{"formula": "Ga-Zn-O in the amorphous phase (Ga:Zn at. ratio 1:2)", "case": "O atom (bonded to 1 Ga and 2 Zn at 1.86 to 2.00 Å), no defects, quench #6", "xc": "HSE06 on r²SCAN geometries", "remark": "such values missed their lab check; a learned potential made the glass", "electric quadrupole coupling constant C_Q of the O-17 nucleus [MHz]": 5.24}
{"formula": "Ga-Zn-O in the amorphous phase (Ga:Zn at. ratio 1:5)", "case": "O atom (bonded to 2 Ga and 1 Zn; 2.86 Å from the defect) at an O vacancy (charge +2; the missing O was bonded to 1 Ga and 3 Zn; nearest metals Zn at 2.2 Å, Zn at 2.4 Å, Zn at 2.8 Å, Ga at 2.9 Å and Ga at 3.1 Å)", "xc": "r2SCAN meta-GGA", "remark": "such values missed their lab check; a learned potential made the glass; includes a lasting rearrangement of the glass; the sign means little, as η is near 1", "electric quadrupole coupling constant C_Q of the O-17 nucleus [MHz]": 4.97, "asymmetry parameter η of the electric field gradient tensor": 0.94}
{"formula": "In-Ga-O in the amorphous phase (In:Ga at. ratio 1:5)", "case": "O atom (bonded to 1 In and 2 Ga; 3.84 Å from the defect) at an O vacancy (charge 0; the missing O was bonded to 3 Ga; nearest metals Ga at 1.5 Å, Ga at 1.7 Å, Ga at 1.9 Å, Ga at 3.6 Å and Ga at 3.6 Å)", "xc": "LAK on r²SCAN geometries", "remark": "such values missed their lab check; a learned potential made the glass", "electric quadrupole coupling constant C_Q of the O-17 nucleus [MHz]": 4.55}
{"formula": "low-density non-crystalline InGaZnO4 (mass density 4.75 g/cm³)", "case": "O atom (bonded to 1 Ga and 2 Zn; 3.78 Å from the defect) at interstitial H (charge -1; as a hydroxyl; nearest metals Zn at 2.6 Å, Zn at 2.7 Å, In at 3.0 Å, Ga at 3.5 Å and In at 3.8 Å)", "xc": "LAK on r²SCAN geometries", "remark": "such values missed their lab check; a learned potential made the glass; the structure isn't a minimum in HSE06; metals trap two of the electrons, and in HSE06 such forms are almost never as stable as charge +1; includes a lasting rearrangement of the glass", "electric quadrupole coupling constant C_Q of the O-17 nucleus [MHz]": 4.41}
{"formula": "In-Ga-O in the amorphous phase (In:Ga at. ratio 1:1)", "case": "O atom (bonded to 2 In and 1 Ga; 3.35 Å from the defect) at an O vacancy (charge 0; the missing O was bonded to 1 In and 2 Ga; nearest metals In at 1.5 Å, Ga at 1.8 Å, Ga at 2.5 Å, Ga at 3.0 Å and Ga at 3.6 Å)", "xc": "HSE06 on r²SCAN geometries", "remark": "such values missed their lab check; a learned potential made the glass", "electric quadrupole coupling constant C_Q of the O-17 nucleus [MHz]": 4.40}
{"formula": "In-Ga-O in the amorphous phase (In:Ga at. ratio 2:1)", "case": "O atom (bonded to 3 In and 1 Ga at 1.88 to 2.42 Å), no defects, quench #6", "xc": "HSE06 on r²SCAN geometries", "remark": "such values missed their lab check; a learned potential made the glass", "electric quadrupole coupling constant C_Q of the O-17 nucleus [MHz]": 2.44}
{"formula": "Ga-Zn-O in the amorphous phase (Ga:Zn at. ratio 2:1)", "case": "O atom (bonded to 3 Ga; 2.88 Å from the defect) at an O vacancy holding two H (charge 0; as two H on metals; the missing O was bonded to 2 Ga and 1 Zn; nearest metals Ga at 1.7 Å, Zn at 1.8 Å, Ga at 2.1 Å, Ga at 3.0 Å and Ga at 3.3 Å)", "xc": "LAK on r²SCAN geometries", "remark": "such values missed their lab check; a learned potential made the glass", "electric quadrupole coupling constant C_Q of the O-17 nucleus [MHz]": 3.96}
{"formula": "In-Ga-O in the amorphous phase (In:Ga at. ratio 3:1)", "case": "O atom (bonded to 3 In; 3.06 Å from the defect) at an O vacancy (charge 0; the missing O was bonded to 2 In and 2 Ga; nearest metals Ga at 1.5 Å, Ga at 1.7 Å, In at 2.5 Å, In at 2.7 Å and In at 3.6 Å)", "xc": "r2SCAN meta-GGA", "remark": "such values missed their lab check; a learned potential made the glass", "electric quadrupole coupling constant C_Q of the O-17 nucleus [MHz]": 4.51, "asymmetry parameter η of the electric field gradient tensor": 0.11}
{"formula": "In-Ga-Zn oxide (amorphous, 2:3:1 metal atomic ratio)", "case": "O atom (bonded to 3 In and 1 Ga; 3.90 Å from the defect) at an O vacancy holding two H (charge +2; as one H on metal and a hydroxyl; the missing O was bonded to 2 In and 1 Ga; nearest metals Ga at 1.8 Å, In at 2.1 Å, In at 2.5 Å, Ga at 2.9 Å and Zn at 3.1 Å)", "xc": "r2SCAN meta-GGA", "remark": "such values missed their lab check; a learned potential made the glass", "electric quadrupole coupling constant C_Q of the O-17 nucleus [MHz]": -1.02, "asymmetry parameter η of the electric field gradient tensor": 0.33}
{"formula": "In-Ga-Zn oxide (amorphous, 4:1:1 metal atomic ratio)", "case": "O atom (bonded to 2 In and 1 Zn at 1.98 to 2.13 Å), no defects, quench #5", "xc": "HSE06 on r²SCAN geometries", "remark": "such values missed their lab check; a learned potential made the glass", "electric quadrupole coupling constant C_Q of the O-17 nucleus [MHz]": 3.22}
{"formula": "amorphous In-Zn oxide (In:Zn = 1:5)", "case": "O atom (bonded to 1 In and 3 Zn; 3.81 Å from the defect) at an O vacancy holding two H (charge 0; as two H on metals; the missing O was bonded to 2 In and 2 Zn; nearest metals Zn at 2.1 Å, Zn at 2.1 Å, In at 2.2 Å, In at 2.8 Å and Zn at 3.2 Å)", "xc": "r2SCAN meta-GGA", "remark": "such values missed their lab check; a learned potential made the glass", "electric quadrupole coupling constant C_Q of the O-17 nucleus [MHz]": 2.00, "asymmetry parameter η of the electric field gradient tensor": 0.20}
{"formula": "amorphous In2O3", "case": "O atom (bonded to 4 In; 3.63 Å from the defect) at an O vacancy holding one H (charge -1; as H on metal; the missing O was bonded to 4 In; nearest metals In at 1.9 Å, In at 2.2 Å, In at 2.4 Å, In at 2.4 Å and In at 3.4 Å)", "xc": "LAK on r²SCAN geometries", "remark": "such values missed their lab check; a learned potential made the glass; it may ionize in a larger cell; metals trap two of the electrons, and in HSE06 such forms are almost never as stable as charge +1; includes a lasting rearrangement of the glass; the sign means little, as η is near 1", "electric quadrupole coupling constant C_Q of the O-17 nucleus [MHz]": 2.98}